Ag3Cd2 in C2/m was studied in r2SCAN meta-GGA, where its density equals 9.89 g/cm³, its energy above competing phases equals 2 meV/atom, its cohesive energy equals 2.21 eV/atom and its states at Fermi level equals 0.26 per eV per atom.

SmCu2Ge2 in I4/mmm was studied in r2SCAN meta-GGA, where its ratio of the second-greatest to the greatest of the three principal plasma energies equals 0.98, its share of sunlight that a flat surface absorbs equals 45 %, its transmittance of daylight through a film 10 nm thick equals 30 %, its plasmonic quality −ε1/ε2 at 633 nm equals 0.06, its reflectance at 633 nm equals 52 % and its contrast of the reflectance between polarisations at 633 nm equals 11 points.